Simulation summary

- GdNi2Al3 [P6/mmm], (21-30) surface: DFT (r2SCAN) surface energy σ 1.73 J m-2
- GaRh3La2(11-23) surface [No. 166]: DFT (r2SCAN) surface energy σ 1.27 J m-2
- LaAg4In3Se8O32(10-1) surface [No. 12]: DFT (r2SCAN) surface energy σ 0.34 J m-2
- Zn3Ir(110) surface [No. 221]: DFT (r2SCAN) surface energy σ 1.34 J m-2
- TlSbP2Se6(100) surface [No. 4]: r2SCAN+rVV10 surface energy σ 0.27 J m-2
- Sr2Ni9Zn [Cmmm], (021) surface: DFT (r2SCAN) surface energy σ 1.51 J m-2
- Zr5SrRa4O15(01-15) surface [No. 166]: DFT (r2SCAN) surface energy σ 1.12 J m-2
- OsMo2B2(221) surface [No. 58]: DFT (r2SCAN) surface energy σ 2.65 J m-2
- CdS(11-20) surface [No. 186]: DFT (r2SCAN) surface energy σ 0.46 J m-2
- V5GeSi2(113) surface [No. 69]: DFT (r2SCAN) surface energy σ 2.37 J m-2
- Zr6O(2-1-11) surface [No. 162]: DFT (r2SCAN) surface energy σ 1.74 J m-2
- BiAlTeO6 [P-31c], (0001) surface: r2SCAN+rVV10 surface energy σ 1.01 J m-2